First-principles data

crystal  system  functional  remark  upper-bound log10 k(p→∞) at 200 °C, with k in s⁻¹  upper-bound log10 k(p→∞) at 300 °C, with k in s⁻¹  upper-bound log10 k(p→∞) at 400 °C, with k in s⁻¹
gas-phase reaction TeFCl → TeCl + F  -  a collision-limit estimate on ωB97M-V//PBE0-D3(BJ)  not checked against measurements; spin-orbit coupling is treated only roughly  -21.8  -15.2  -10.6
the gas-phase reaction GaCl2(OiPr) → GaCl(OiPr) + Cl  -  a collision-limit estimate on PBE0-D3(BJ)  not checked against measurements  -27.7  -20.0  -14.5
gas-phase reaction CH2F2 → CH2F + F  -  a collision-limit estimate on r²SCAN-D4//PBE0-D3(BJ)  not checked against measurements  -35.5  -26.2  -19.7
gas-phase reaction Fe(mmp)2 → Fe(mmp) + mmp  mmp: 1-methoxy-2-methyl-2-propoxo  a collision-limit estimate on ωB97M(2)//PBE0-D3(BJ)  not checked against measurements  -29.2  -20.4  -14.3
gas-phase reaction Zn(NEt2)2 → Zn(NEt2) + NEt2  -  a collision-limit estimate on r²SCAN-D4//PBE0-D3(BJ)  not checked against measurements  -10.6  -5.1  -1.3
gas-phase reaction SiMe(OH)3 → SiMe(OH)2 + OH  -  a collision-limit estimate on ωB97M-V//PBE0-D3(BJ)  not checked against measurements  -44.6  -33.6  -25.9
gas-phase reaction ZrF4(NH3) → ZrF4 + NH3  -  a collision-limit estimate on PBE0-D3(BJ)  not checked against measurements  6.8  8.5  9.7
gas-phase reaction CoI3 → CoI2 + I  -  a collision-limit estimate on r²SCAN-D4//PBE0-D3(BJ)  not checked against measurements; a ground state's spin is unsure; spin-orbit coupling is treated only roughly; the program warned about an electronic state  4.2  6.1  7.5
the gas-phase reaction YCl3(NH2Me) → YCl3 + MeNH2  -  a collision-limit estimate on CCSD(T)//PBE0-D3(BJ)  not checked against measurements  0.2  3.3  5.4
the gas-phase reaction SiEt(NMe2)3 → SiEt(NMe2)2 + NMe2  -  a collision-limit estimate on ωB97M(2)//PBE0-D3(BJ)  not checked against measurements  -25.1  -17.1  -11.6
the gas-phase reaction ScCp2(nPr) → ScCp2 + nPr  -  a collision-limit estimate on ωB97M(2)//PBE0-D3(BJ)  not checked against measurements  -8.1  -3.1  0.4
gas-phase reaction Ru(dmpd)2 → Ru(dmpd) + dmpd  dmpd: 2,4-dimethylpentadienyl  a collision-limit estimate on CCSD(T)//PBE0-D3(BJ)  not checked against measurements  -32.2  -22.6  -16.0
gas-phase reaction TaF3Cl2 → TaF3Cl + Cl  -  a collision-limit estimate on ωB97M-V//PBE0-D3(BJ)  not checked against measurements  -26.4  -18.7  -13.3
gas-phase reaction WO2I2 → WO2I + I  -  a collision-limit estimate on ωB97M-V//PBE0-D3(BJ)  not checked against measurements  -14.5  -9.0  -5.1
gas-phase reaction Ti(CF3)(NMe2)3 → Ti(NMe2)3 + CF3  -  a collision-limit estimate on PBE0-D3(BJ)  not checked against measurements  -11.8  -6.4  -2.6
gas-phase reaction AlCl2(OCH2CF3) → AlCl2 + OCH2CF3  -  a collision-limit estimate on r²SCAN-D4//PBE0-D3(BJ)  not checked against measurements  -31.2  -22.3  -16.0